We ran harmonic transition-state theory on rev-vdW-DF2 on CH3N(C)CH2CN(CH2)CH3* + O* -> CH3N(C)CH2CN(CH)CH3* + OH* on Ni (111) (remark: this method missed its lab check on barriers) and found that its base-10 logarithm of the per-site forward rate constant in s⁻¹ at 200 °C and unit coverages is 1.5, its base-10 logarithm of the per-site forward rate constant in s⁻¹ at 300 °C and unit coverages is 3.7, its base-10 logarithm of the per-site forward rate constant in s⁻¹ at 400 °C and unit coverages is 5.2 and its log10 of the reverse reaction rate per site in s⁻¹ at unit coverages and 300 °C is 3.7. When randomly distributed C interstitials in cubic Mo (molybdenum) (space group Im-3m) (6.0 per 100 lattice sites, atoms at rest, averaged over directions) is calculated with r2SCAN + Kubo-Greenwood on PBEsol geometries (remark: not checked against measurements), the residual electrical resistivity is 34.4 μΩ·cm and the specific residual resistivity of the defects ρ0/c is 5.7 μΩ cm per % of sites.